1. rhombohedral Zr3CN [#161], +1.2% biaxial strain in the (0001) plane: GGA-PBE DOS within ~0.2 eV of E_F 0.793 states/eV per atom, energy relative to the unstrained structure 5.047 meV per atom, mean biaxial stress (tension positive) 4.409 GPa
2. Mo2PS2 [R-3m], at 3 GPa: LDA DOS within ~0.2 eV of E_F 0.649 states/eV per atom
3. orthorhombic YbCa [#59], -1.5% uniaxial strain along [100]: GGA-PBEsol DOS within ~0.2 eV of E_F 1.037 states/eV per atom, energy relative to the unstrained structure 0.560 meV per atom, stress along the uniaxial loading direction (positive for tension) -0.367 GPa
4. orthorhombic Bi4Mn2AlCa [#25]: r²SCAN (remark: doubtful) DOS within ~0.2 eV of E_F 0.390 states/eV per atom
5. TiOCl, sheet, +2.4% biaxial strain in its plane: LDA DOS within ~0.2 eV of E_F 0.497 states/eV per atom, energy relative to the unstrained structure 10.49 meV per atom, mean in-plane stress (σ_xx + σ_yy)/2 (negative in compression) 3.507 N/m
6. Ag3As [Pm-3m]: GGA-PBE DOS within ~0.2 eV of E_F 0.333 states/eV per atom, arithmetic mean of the Voigt and Reuss shear moduli 23.03 GPa, aggregate Young's modulus Y (VRH) 63.51 GPa, C11 106.8 GPa, C12 77.71 GPa, C44 31.38 GPa
7. Pd2Ge [P63/mmc]: LAK DOS within ~0.2 eV of E_F 0.459 states/eV per atom
8. tetragonal AlNaSi [#129], -1% biaxial strain in the (110) plane: LDA DOS within ~0.2 eV of E_F 0.140 states/eV per atom, energy relative to the unstrained structure 0.908 meV per atom, mean biaxial stress (tension positive) -0.766 GPa
9. tetragonal Ti2FeLaO6 [#121], on the lattice of LaFeSc2O6: GGA-PBEsol DOS within ~0.2 eV of E_F 0.545 states/eV per atom, spin polarization near E_F -64.05 %, maximum local spin moment 3.389 μB
10. orthorhombic W3V [#65], -0.5% biaxial strain in the (001) plane: PBE+SOC DOS within ~0.2 eV of E_F 0.457 states/eV per atom
11. trigonal MoTaS2Te2 [#156]: rev-vdW-DF2 DOS within ~0.2 eV of E_F 0.589 states/eV per atom
12. tetragonal Fe2BaAs2, +1.6% uniaxial strain along [001], other dimensions held: GGA-PBE DOS within ~0.2 eV of E_F 0.727 states/eV per atom, energy relative to the unstrained structure 1.401 meV per atom, stress along the uniaxial loading direction (positive for tension) 1.338 GPa
13. HfVS4, sheet, +1.6% uniaxial strain in its plane, at right angles to a shortest lattice vector: GGA-PBE DOS within ~0.2 eV of E_F 0.482 states/eV per atom, spin polarization near E_F 96.13 %, maximum local spin moment 1.042 μB, energy relative to the unstrained structure 1.743 meV per atom, in-plane uniaxial stress (+ tensile, − compressive) 1.101 N/m
14. L12 PtCo3: LDA DOS within ~0.2 eV of E_F 1.279 states/eV per atom, ⟨v_F⟩ 3.203 10⁵ m/s, spin polarization near E_F -55.81 %, maximum local spin moment 1.676 μB
15. hexagonal Ir [#194]: GGA-PBE DOS within ~0.2 eV of E_F 1.038 states/eV per atom, energy relative to fcc 21.98 meV per atom
16. tetragonal InAg [#123], +3.6% biaxial strain in the (001) plane: r2SCAN+D4 DOS within ~0.2 eV of E_F 0.350 states/eV per atom, mean biaxial stress (tension positive) 2.678 GPa